Computed values

Task: estimate the r2SCAN result for vacancy-mediated Zn diffusion in niobium carbide NbC (Fm-3m) (substitutional on the Nb site, paired with V_Nb).
Answer: Bader charge of Zn (at the transition state) 0.91 e, magnetic moment of Zn (at the transition state) 0 μB, relaxation volume (at the transition state) 4.0 Å³, shortest Zn-C distance (at the transition state) 2.01 Å and shortest Zn-Nb distance (at the transition state) 2.60 Å

Task: estimate the r2SCAN on r2SCAN+rVV10 geometries result for a surface Zn atom (bonded to 4 O; 1.3 Å below the adsorbate-free surface's top heavy atom; one of 3 alike) beside the adsorbed product of the step O-H* + InEt3 → O-InEt2* + C2H6 on hydroxylated wurtzite ZnO(0001) with a bridging OH density of 5.6 × 10¹⁴ cm⁻² (0.92 nm⁻² coverage) (remark: the slab has an unscreened polarization field; the product may have lower forms).
Answer: Bader charge of Zn (ground state) 1.29 e, Bader charge of Zn (with the core hole, counting its charge) 1.85 e and range of the initial-state Zn 2p3/2 shifts over the like atoms (highest less lowest) 0.29 eV